Computed values

formula; system; method; remark; vertical level above valence band of monolayer MoS2 (charge 0 to -1) [eV]; relaxation energy after the vertical transition (charge 0 to -1) [eV]; mass-weighted displacement ΔQ between the charge states (0/-1) [amu^½ Å]
interstitial H near the interface of amorphous HfO2 on monolayer MoS2; 0.4 Å into the monolayer MoS2 from interface 2, bonded to 1 O at charge +1, bonded to 1 S at charge -1; HSE06+D3(BJ); "one site in one model; a metastable level; this method missed its lab check"; 1.97; 0.25; 1.9